trigonal Pt2Ge (P31m), point defect Pb_Pt (11-fold site), 1 of 18 replaced by r²SCAN+SOC → density of states within about 0.4 eV of the Fermi level 0.235 states/eV per atom
monoclinic Cu4Pd8La (C2/m) by optPBE-vdW → density of states within about 0.4 eV of the Fermi level 0.750 states/eV per atom
Nb3Ni2 (I4/mmm), neutral Ni-on-Nb antisite (14-fold site), 25-atom cell by HSE06 → density of states within about 0.4 eV of the Fermi level 0.712 states/eV per atom
1T-PdSe2 (P-3m1), Sn substituting for Pd, 1 in 9 by PBEsol → density of states within about 0.4 eV of the Fermi level 0.390 states/eV per atom
trigonal CrTa2S6 (P-31m) by vdW-DF-cx → density of states within about 0.4 eV of the Fermi level 0.365 states/eV per atom, spin polarisation near the Fermi level -34.54 %, largest spin moment on one atom 2.434 μB
Hf5Ga2Sb (Fmmm), Sn substituting for Sb, 1 in 4 by OFR2 → density of states within about 0.4 eV of the Fermi level 0.990 states/eV per atom
rhombohedral Ti3CoCu2S8 (R-3m), point defect Br_S (next to 1 Cu and 3 Ti), 1 of 16 replaced by r²SCAN+rVV10 → density of states within about 0.4 eV of the Fermi level 0.331 states/eV per atom, spin polarisation near the Fermi level -16.13 %, net spin moment of the cell 1.49 μB, largest spin moment on one atom 1.951 μB
tetragonal AgPd2Sc3 (P4/mmm) by TM → density of states within about 0.4 eV of the Fermi level 0.774 states/eV per atom